First-principles data

DFT-HSE06 predicts that CuSiON (Pmc21, orthorhombic) has an enthalpy of formation of -1.37 eV/atom.

DFT-r2SCAN gives Al2GeS (I-42d, tetragonal) an enthalpy of formation of -0.51 eV/atom.

DFT-r2SCAN predicts that InCuSeS (Cc, monoclinic) has an enthalpy of formation of -0.60 eV/atom.

DFT-r2SCAN predicts that TiGeSi (Cmcm) has an enthalpy of formation of -0.45 eV/atom.

DFT-r2SCAN gives Ga2MnO4 (Imma, orthorhombic) an enthalpy of formation of -2.01 eV/atom.

DFT-r2SCAN predicts that Bi2Sc3Se (P-3m1, trigonal) has an enthalpy of formation of -1.13 eV/atom.

DFT-r2SCAN gives Ru3Ge7 (Im-3m, cubic) an enthalpy of formation of -0.16 eV/atom.

DFT-r2SCAN predicts that CuAsO4 (Cmcm) has an enthalpy of formation of -0.93 eV/atom.

DFT-r2SCAN gives MoZrGe (Pnma, orthorhombic) an enthalpy of formation of -0.65 eV/atom.

DFT-HSE06 gives GaZnAgTe3 (C2221, orthorhombic) an enthalpy of formation of -0.47 eV/atom.

DFT-HSE06 gives AuLuO2 (R-3m, rhombohedral) an enthalpy of formation of -2.28 eV/atom.

DFT-r2SCAN gives Al4Zn (R-3m, rhombohedral) an enthalpy of formation of 0.02 eV/atom.

DFT-r2SCAN predicts that SnPd5Y (P4/mmm, tetragonal) has an enthalpy of formation of -0.71 eV/atom.

r2SCAN+rVV10 predicts that NiNbP (Pnma, orthorhombic) has an enthalpy of formation of -0.93 eV/atom.

DFT-r2SCAN predicts that Hf3Sb (I-4, tetragonal) has an enthalpy of formation of -0.44 eV/atom.

DFT-r2SCAN gives Zn2IrSc3 (Cmmm, orthorhombic) an enthalpy of formation of -0.67 eV/atom.